Calculated properties

When PtAg in P-6m2 is calculated with GGA-PBEsol, the atomic volume is 15.7 Å³ per atom. We ran r2SCAN+rVV10 on Y2TeSe in P63/mmc and found that its atomic volume is 26.1 Å³ per atom. When Ba2Sc12Pd10CuSb12S2 in Pmm2 is calculated with r²SCAN, the atomic volume is 22.6 Å³ per atom. When Ge7Se12F4 in P-4 is calculated with HSE06+D3, the atomic volume is 23.6 Å³ per atom. When ReAlSi in I4mm is calculated with r²SCAN, the atomic volume is 13.5 Å³ per atom. We ran r²SCAN on HfTi2O6 in I41/amd and found that its atomic volume is 12.3 Å³ per atom. We ran r2SCAN+rVV10 on GaWO3(OH)3 in P63 and found that its atomic volume is 10.6 Å³ per atom. When AgAlI4 in P-42c is calculated with r2SCAN+rVV10, the atomic volume is 39.1 Å³ per atom. When La2OsO5 in I4/m is calculated with GGA-PBEsol, the atomic volume is 14.8 Å³ per atom. When LiYGe in Pnma is calculated with r²SCAN, the atomic volume is 20.0 Å³ per atom. When Zr3Tl2B4 in P-3m1 is calculated with r2SCAN+rVV10, the atomic volume is 14.8 Å³ per atom. When V5Ni2Ru in P4/mmm is calculated with r²SCAN, the atomic volume is 12.8 Å³ per atom.